First-principles data

Within r2SCAN, diffusion of the pair of substitutional Ru and a vacancy on Al sites along the Σ3 (111)[1-10] symmetric tilt grain boundary in CsCl-type RhAl (remark: not checked against measurements; the defect's lowest form includes an antisite, and might come apart; not relaxed in its magnetic state) is found to have a ΔE_seg (reference: same defect in bulk RhAl, negative = segregation favored) of -1.27 eV.